DFT results

Compound  Space group  System  Functional  Remark  Result
Al3Co2Ni  P3m1  -  vdW-DF-cx  -  density of states within about 0.4 eV of the Fermi level 0.714 states/eV per atom; spin polarisation near the Fermi level -36.10 %; largest spin moment on one atom 1.256 μB
YPd6Ga4  P-6m2  Hg substituting for Ga (9-fold site), 1 in 12  HSE06 hybrid DFT  -  density of states within about 0.4 eV of the Fermi level 0.334 states/eV per atom
KTl2Br3  Immm  (010) surface, 13.1 Å film  HSE06 hybrid DFT  -  calculated band gap 3.95 eV
CeS6Y3  P21/m  -  r2SCAN meta-GGA  -  volume 23.9 Å³/atom
Ta2VMoC2  P3m1  Mn substituting for V, 1 in 4  HISS  doubtful: the average over energy may be far from the value at the Fermi level itself, and can even change the other way  density of states within about 0.4 eV of the Fermi level 0.326 states/eV per atom
RbIBr2  C2/m  -  HSE06 hybrid DFT  -  volume 39.9 Å³/atom
BaNiSn  P213  (001) surface, t_film = 10.3 Å  r2SCAN meta-GGA  -  mean distance to the nearest neighbour 2.624 Å; distance between the film's outermost nuclei 8.605 Å; shortest distance between two atoms 2.419 Å
IrNi4  I4/m  (110) surface, 11.9 Å film  optPBE-vdW  -  density of states within about 0.2 eV of the Fermi level 1.767 states/eV per atom; spin polarisation near the Fermi level -10.22 %; largest spin moment on one atom 0.343 μB
Ni2CuAl5  R3m  neutral Al-on-Ni antisite (6-fold site), 32-atom cell, from the pure elements  BEEF-vdW  doubtful: it includes the strain energy of another functional's geometry  formation energy 1.29 eV
GaIr2Ti  I4/mmm  neutral B interstitial, supercell size: 32 atoms  r2SCAN-L  -  density of states within about 0.4 eV of the Fermi level 0.292 states/eV per atom
CHf3N2Nb  Imm2  -  r2SCAN meta-GGA  -  lattice constant a 4.445 Å; lattice constant b 4.558 Å; lattice constant c 9.121 Å; density 12.01 g/cm³; mean distance to the nearest neighbour 2.205 Å; shortest distance between two atoms 2.147 Å
Pd6Sb3Y2  P31m  In incorporated on the Sb sublattice, 1 in every 9 substituted  r2SCAN meta-GGA  -  substitution energy 0.45 eV